As2 Ba2 Ir2 N1 (No. 2) by r2SCAN => Ba 5p electron count per atom (filled states) 5.9, barium 5p band centre (filled states only, Fermi level at zero) -13.86 eV, Ir 5d electron count per atom (filled states) 7.8, iridium 5d band centre (filled states only, Fermi level at zero) -3.53 eV, As 4s electron count per atom (filled states) 1.7, arsenic 4s band centre (filled states only, Fermi level at zero) -11.66 eV